Computed values

| crystal | space group | system | theory | remark | specific surface energy [J m⁻²] |
|---|---|---|---|---|---|
| Li2HfTeO6 | R3 | (01-15) surface | r2SCAN+rVV10 | may be polar | 1.86 |